{"formula": "Cl6 Hg1 Mg1 Zn1", "sg": "Cm", "xc": "rVV10", "m_e* [m₀]": 0.47}
{"formula": "ZrPbO4", "sg": "I41/a", "xc": "mBJ", "reciprocal of the direction-averaged inverse hole effective mass [m₀]": 2.848}